With BEEF-vdW, we obtain for a (10-10)-oriented surface of ZrPo in #194 (slab thickness = 13.0 Å) a work function of 3.80 eV.